Simulation summary

At the DFT-PBEsol level, U<sub>3</sub>RuRh<sub>2</sub>Sn<sub>3</sub> [#174] shows a lattice constant a of 7.229 Å, a lattice constant c of 3.988 Å, a density of 12.67 g/cm³, a mean distance to the nearest neighbour of 2.783 Å, a shortest distance from U to its first shell of neighbours of 2.913 Å and a longest distance from U to its first shell of neighbours of 3.319 Å. At the DFT (r2SCAN) level, Nb<sub>7</sub>W<sub>5</sub> [#65] shows a calculated band gap of 0.00 eV. At the DFT (r2SCAN) level, wurtz-stannite copper zinc silicon sulfide (uniaxial [010] strain of +4.5%) shows a longest distance from Si to its first shell of neighbours of 2.156 Å and a mean transverse strain of -1.254 %. At the HSEsol level, TiFe<sub>6</sub>Ge<sub>4</sub>Si<sub>2</sub> [#191] (uniaxially strained by +3% along [1-100], zero transverse strain) shows a calculated band gap of 0.00 eV. According to DFT (LDA), RuCo3Ni2 [Amm2] has a net magnetic moment of 0.82 μB per atom. According to DFT (r2SCAN), HfPdAu<sub>6</sub> [#12] (C2/m chemical order, 83% hetero-pairs) has a formation energy of -0.27 eV per atom. At the rVV10 level, C<sub>10</sub>H<sub>10</sub>O<sub>4</sub>Te<sub>2</sub> [#2] (at 1.5 GPa) (remark: doubtful: the cell isn't fully relaxed) shows a mean electron effective mass of 1.67 electron masses. At the DFT-PBEsol level, Ta<sub>4</sub>N<sub>3</sub> [#139] shows a volume of 11.6 Å³ per atom. According to DFT (r2SCAN), Ge4Si5C3 [Pm] (at 12 GPa) has a longest distance from C to its first shell of neighbours of 2.038 Å and a change in volume of -9.205 %. At the hybrid DFT (HSE06) level, Sn<sub>2</sub>Cd<sub>6</sub>S<sub>7</sub>Se [#156] shows an onset of strong absorption (10 per μm) of 2.334 eV, a reflectance at 589 nm of 23.81 %, a refractive index at 589 nm of 2.900, an extinction coefficient at 589 nm of 0.131, a refractive index at 193 nm of 2.091 and an extinction coefficient at 193 nm of 1.636. At the OFR2 level, C4H20Cl6Ir2O6 [P-1] (+1.6% biaxial strain in the (001) plane) shows a calculated band gap of 2.15 eV. At the TASK level, CaBPO5 [P3221] shows a hole mass (harmonic mean over directions) of 1.365 m_e.